* InGaZnO4 (P2/m), Al on Ga's site next to interstitial F, Ga and Zn ordered in rows, charge +2, spin 3/2, about C1 symmetry, nucleus: Al with 5 O at 1.82 to 1.96 Å and 1 F at 1.84 Å, part of the defect, 1.96 Å from the atom with the most spin: HSE06 hybrid DFT (remark: the isotropic part lacks core polarization) isotropic ²⁷Al hyperfine coupling a -9.76 MHz, axial ²⁷Al hyperfine coupling b (A∥ = a + 2b) 0.64 MHz
* AlEt3 adsorbed on bare RuAl(110), coverage 1.00 per nm², intact: vdW-DF2 shortest bond from adsorbate Al to surface Ru 2.60 Å